DFT results

When cubic CsSnBr3 [Pm-3m] is calculated with TASK, the me* is 0.17 mₑ.